Computed values

An ordered monolayer of the carboxylic acid C7H6O2 (R-COOH → RCOO* + H*, R = phenyl, H* on a surface anion) on clean anatase TiO₂(101) surface (5.17 molecules per nm², 2 per cell) was studied in rev-vdW-DF2 (remark: protons moved, so the layer isn't quite the equation's product), where its mean number of bonds to the surface equals 1 per molecule and its mean bond length from the molecule's O to the surface's Ti equals 2.09 Å.
Within rev-vdW-DF2, an ordered monolayer of the thiol C12H10S (R-SH → RS* + ½ H2, R = biphenyl-4-yl) on bare Cu(100) (3.94 molecules per nm², 2 per cell) (remark: without the metal adatoms that real thiolates bind) is found to have a mean number of bonds to the surface of 4 per molecule and a mean bond length from the molecule's S to the surface's Cu of 2.36 Å.
Within rev-vdW-DF2, an ordered monolayer of the carboxylic acid C13H10O2 (R-COOH → RCOO* + ½ H2, R = biphenyl-4-yl) on adsorbate-free Mo(110) surface (3.58 molecules per nm², 1 per cell) (remark: a carboxylate has bent over, and binds through its carbon too) is found to have a mean number of bonds to the surface of 6 per molecule, a mean bond length from the molecule's O to the surface's Mo of 2.17 Å and a mean bond length from the molecule's C to the surface's Mo of 2.46 Å.